Ga_Ge–Ga_Ge in argutite (germanium oxide) (lowest-energy structure taken separately for each charge) was studied in DFT-r2SCAN (remark: the pair may not be bound; not checked against measurements), where its relaxation volume (charge -2, Fermi level at the valence band top) equals 7.0 Å³, its relaxation volume (charge -2, Fermi level at the conduction band bottom) equals -9.5 Å³, its slope of the formation energy with tensile biaxial strain in the (001) plane (charge -2, Fermi level at the valence band top) equals -125 meV/% and its slope of the formation energy with tensile strain under uniaxial stress along [100] (charge -2, Fermi level at the valence band top) equals -33 meV/%. An O atom (bonded to 4 In; 3.62 Å from the defect) at interstitial H (charge -1; as a hydroxyl; nearest metals In at 2.6 Å, In at 2.6 Å, In at 2.7 Å, In at 2.7 Å and In at 3.1 Å) in a-In-Ga-O (cation ratio In:Ga = 3:1) was studied in HSE06 on r²SCAN geometries (remark: such values missed their lab check; a learned potential made the glass; metals trap two of the electrons, and in HSE06 such forms are almost never as stable as charge +1; includes a lasting rearrangement of the glass), where its quadrupole coupling C_Q of ¹⁷O equals 2.09 MHz.